Computed values

We ran r2SCAN+rVV10 on a free-standing ZrO2 slab (parent phase: polar orthorhombic Pca21, orientation: (001), cation layers: 6) (polar axis c, 1×2 cell, with 2 × (OH⁻ added on the positive face and H⁺ added on the negative face), doped with 2 N for O and 1 O vacancy per 53 Å² cell, dopants in the outermost cation layer at the polarization's positive face) (remark: not checked against measurements; includes a lasting rearrangement of the host) and found that its mean number of cations bound to N is 4, its ⟨d_bond⟩ of N is 2.170 Å, its mean N Bader charge is -1.71 e, its mean number of cations bound to NH2 is 2, its mean bond length of NH2 is 2.28 Å and its mean Bader charge of NH2 is -0.62 e.

We ran r2SCAN+rVV10 on an m-HfO2 (-111) slab in vacuum (P21/c, 6 cation layers) (bare, doped with 2 N for O and 1 O vacancy per 44 Å² cell, dopants in the middle layers) (remark: not checked against measurements) and found that its mean number of cations bound to N is 4, its ⟨d_bond⟩ of N is 2.125 Å, its mean N Bader charge is -1.69 e, its shortest distance from O vacancy to N is 2.23 Å, its d_min(N–N) is 3.68 Å and its average change in bond vectors far from the dopants is 0.03 Å.